With rev-vdW-DF2, we obtain for MgHg2O3 (P1) a theoretical band gap of 0.60 eV.